First-principles data

## collapsed tetragonal As2CaFe2, -2.4% biaxial strain in the (110) plane
PET-OMat-S (machine-learned potential) results
volume per atom: 16.0 Å^3/atom

## ε-Bi2O3
HSE03 results
computed direct gap E_g,dir: 3.036 eV
experiment: Bi2O3 (β, tetragonal, P-421c): band gap 2.58 eV